With phonons alone in r2SCAN, at 300 K, we obtain for CuBe7Al (space group I41md) (spin-orbit: if heavy) a phonon contribution to the electrical resistivity at 300 K of 10.82 μΩ-cm and a r2SCAN electron mean free path at 300 K, including any spin-orbit correction of 20.3 nm.
Calculations on LiTi3N4 (space group C2/m) (spin-orbit: if heavy) with phonons alone in r2SCAN, at 300 K yield a phonon contribution to the electrical resistivity at 300 K of 30.38 μΩ-cm and a r2SCAN electron mean free path at 300 K, including any spin-orbit correction of 6.9 nm.
Calculations on Sc7TiN8 (space group Fm-3m) (spin-orbit: if heavy) with phonons alone in r2SCAN, at 300 K yield a phonon contribution to the electrical resistivity at 300 K of 20.41 μΩ-cm and a r2SCAN electron mean free path at 300 K, including any spin-orbit correction of 13.1 nm.
Calculations on Ti3GaC2 (space group P63/mmc) (spin-orbit: if heavy) with phonons alone in r2SCAN, at 300 K yield a phonon contribution to the electrical resistivity at 300 K of 19.10 μΩ-cm and a r2SCAN electron mean free path at 300 K, including any spin-orbit correction of 10.3 nm.